Calculated properties

[r2SCAN+rVV10] dried a-SiO2 with strained, exposed Si atoms and 1.4 free OH groups per nm², Si atom (bonded to 2 H and 2 N) of intact adsorbed SiH2(NEt2)2, 0.69 nm⁻² coverage (remark: one small patch, and a learned potential made the glass; the surface is metastable, as it has a lower form; at best metastable, as a reacted form is lower): shortest bond length Si-H = 1.47 Å, longest bond length Si-H = 1.48 Å, shortest bond length Si-N = 1.70 Å, longest bond length Si-N = 1.86 Å, height above the adsorbate-free surface's top heavy atom = 0.1 Å
[r2SCAN+rVV10] monoclinic HfO2(001) after fluorination, with 7.6 F atoms/nm² in bridge sites, Si atom (in H6NSi2; bonded to 3 H and N; one of 2 alike) of reacted trisilylamine (split into H6NSi2 (on Hf) and SiH3 (on O)), 0.95 nm⁻² coverage (remark: one of several forms of this termination; the surface is metastable, as it has a lower form; other products may be lower): shortest bond length Si-H = 1.48 Å, longest bond length Si-H = 1.50 Å, bond length Si-N = 1.73 Å, height above the adsorbate-free surface's top heavy atom = 1.8 Å